Computed values

Task: estimate the DFT-HSE06 result for Br4Cs2F2Rh (space group I4/mmm).
Answer: sizes of the largest moments within atomic spheres (Rh) 0.63 μB

Task: estimate the DFT-HSE06 result for Hg2VF8 (space group C2/m).
Answer: sizes of the largest moments within atomic spheres (V) 0.76 μB

Task: estimate the DFT-HSE06 result for Bi2Fe2O7 (space group Fd-3m).
Answer: sizes of the largest moments within atomic spheres (Fe) 3.65 μB

Q: What does DFT-HSE06 give for Cl6K3V (space group P2_1/c)?
A: The sizes of the largest moments within atomic spheres (V) is 1.76 μB.